Calculated properties

Q: What does r2SCAN+U give for monoclinic NiAgF₅ in C2/c, no. 15?
A: The cell volume per atom is 13.2 Å^3/atom.

Q: What does r2SCAN give for Cu3TiTe4 in P-43m?
A: The principal plasma energy ratio ħω_p,mid/ħω_p,max is 1, the fraction of incident solar radiation absorbed by a flat surface is 68 %, the visible light transmittance of a film 10 nm thick is 35 %, the plasmonic FOM (−Re ε/Im ε) at 633 nm is 0.00, the reflectance R at λ = 633 nm is 36 % and the 633 nm reflectivity contrast between light polarizations is 0 points.

Task: estimate the r2SCAN result for MgZn2-type Zn₂Ti.
Answer: hyperbolic window width ΔE 0.00 eV, CIELAB chroma C*ab 4, perceptual lightness L* 78, a* value 0.00, b* color value (+ yellow, − blue) 4 and smallest principal plasma frequency ħω_p 3.33 eV

Task: estimate the r2SCAN+rVV10, an upper bound result for LuGaO3 in P63cm.
Answer: polar well depth 4.2 meV per atom and energy barrier for polarization reversal 4.2 meV per atom

Q: What does rev-vdW-DF2 give for orthorhombic AlGaN₂ in Pna2₁, no. 33?
A: The net magnetic moment μ is 0.00 Bohr magnetons per atom.

Task: estimate the r2SCAN result for cubic Pb₃Ca in Pm3̄m, no. 221.
Answer: bulk modulus 43 GPa

Q: What does the Boltzmann equation for a metal (r2SCAN, scaled by Ziman's formula, with PBEsol's spin-orbit correction) give for tetragonal Ta₂ZrN in I4/mmm, no. 139 (spin-orbit: if heavy)?
A: The phonon contribution to the electrical resistivity at 77 K (Ziman formula) is 3.97 micro-ohm cm.

Q: What does r2SCAN give for hexagonal SnAl₃La₂ in P6/mmm, no. 191?
A: The bulk modulus is 65 GPa.

Task: estimate the HSE06 result for monoclinic TaMgLaSrO₆ in P2₁, no. 4 (carriers: electrons).
Answer: me* (HSE06, lightest direction) 1.56 m0, HSE06 electron effective mass along the heaviest direction 4.06 m0, assured electron DOS mass mde calculated with the HSE06 hybrid functional 2.11 m0, HSE06 Fermi surface complexity factor for electrons 0.9, assured electron complexity factor (HSE06) 0.9 and min[E_CB2(k) − E_CB1(k)] for k near the CBM (HSE06) 0.07 eV

Task: estimate the Boltzmann transport in two models of scattering (r2SCAN's bands fitted to HSE06's, with spin-orbit coupling) result for rhombohedral CdPb₃Se₄ in R3̄m, no. 166 (temperature: 600, bands: hse06, doping: 19).
Answer: two-signed Seebeck coefficient at 600 K 0.0 μV/K

Q: What does HSE06+D3 give for tetragonal Cd₂SeS in I4̄2d, no. 122?
A: The calculated direct gap Eg^dir is 1.85 eV, the theoretical density is 5.35 g/cm³ and the energy relative to competing phases is 3 meV per atom.

Task: estimate the r2SCAN, with independent particles result for orthorhombic GaSr₄Si₃ in Pmm2, no. 25.
Answer: thin-film extinction coefficient (k) at λ = 365 nm 2.23 and index of refraction of the film at 365 nm 2.51

Q: What does r2SCAN give for tetragonal V₅Ge₂B in I4/mcm, no. 140?
A: The largest local moment is 0.38 μB, the volume magnetization μ0M is 0.00 T, the absolute DOS spin polarization at EF is 0.00 % and the energy by which FM order is favored over the best competing order is -6 meV per magnetic atom.

Q: What does r2SCAN give for orthorhombic Mo₃W₂Si₃ in Ibam, no. 72?
A: The cell volume per atom is 14.2 Å^3/atom.

Q: What does r2SCAN give for hexagonal Ga₂Mg₃La in P6/mmm, no. 191?
A: The theoretical density is 4.22 g/cm³, the energy relative to competing phases is 142 meV per atom, the E_coh per atom is 2.75 eV per atom and the N(EF) is 0.57 per eV per atom.

Task: estimate the AMSET without the carriers' screening of phonons (r2SCAN's bands fitted to HSE06's, with spin-orbit coupling) result for monoclinic Ga₄BaO₇ in C2/c, no. 15.
Answer: fraction of electron scattering due to polar phonons in the pure crystal at 900 K 99 %, ratio of the maximum n-type power factor along the best axis to the worst-axis power factor at the same carrier concentration (AMSET, 900 K) 1.0, n-type PF_max at 900 K (AMSET, best axis) 1.9 μW/(cm K²), n-type electrical conductivity from AMSET at a carrier density of 10¹⁹ cm⁻³ and T = 900 K 10 S/cm and AMSET carrier mobility at an n-type doping level of 10¹⁹ cm⁻³ and T = 900 K 6 cm²/(V s)